When a slab model of the tetragonal Hf₀.₅Zr₀.₅O₂ (001) surface (P42/nmc, free-standing, 4 cation layers) (indexed on a 3.6 × 3.6 × 5.2 Å cell, Hf and Zr in alternate planes, bare) is calculated with r²SCAN on r²SCAN+rVV10 geometries (remark: not checked against measurements), the energy of the crystal that it was cut from relative to the bulk monoclinic (P21/c) phase is 113.7 meV per cation.
When a slab model of the tetragonal HfO₂ (110) surface (P42/nmc, free-standing, 6 cation layers) (indexed on a 3.6 × 3.6 × 5.2 Å cell, with 1 HF taken up on each face per 26 Å² cell) is calculated with one-shot HSE06 on r²SCAN+rVV10 orbitals and geometries (remark: not checked against measurements), the energy of the crystal that it was cut from relative to the bulk monoclinic (P21/c) phase is 155.5 meV per cation.
We ran LDA on r²SCAN+rVV10 geometries on a slab model of the tetragonal ZrO₂ (110) surface (P42/nmc, free-standing, 4 cation layers) (indexed on a 3.6 × 3.6 × 5.2 Å cell, in-plane lattice relaxed, with areas as cut, bare, held to its symmetry) (remark: not checked against measurements) and found that its energy of the crystal that it was cut from relative to the bulk monoclinic (P21/c) phase is 54.7 meV per cation.